Calculated properties

| crystal | symmetry | functional | CBM effective mass [m_e] |
|---|---|---|---|
| triclinic ordered KCaI₂.₅Br₀.₅ | P1 | r2SCAN | 0.34 |